Calculated properties

We ran HSE06 on Be$_{2}$Si$_{2}$PBi$_{3}$ in C2 and found that its m$_{e}$* is 0.34 m_0.
We ran HSE06 on ScLaZnIn in F-43m and found that its N(E) within ~0.2 eV of E$_{F}$ is 0.570 states/eV per atom and its mean magnitude of the group velocity on the Fermi surface is 4.381 10⁵ m/s.
When PbMg$_{4}$SeTe$_{4}$ in I4/mmm (at 6 GPa) is calculated with PBEsol (remark: doubtful), the static dielectric constant ε$_{0}$ is 24.7.
We ran SevenNet-0 (machine-learned potential) on In$_{3}$PAsSb in Cm and found that its formation energy is -0.16 eV/atom.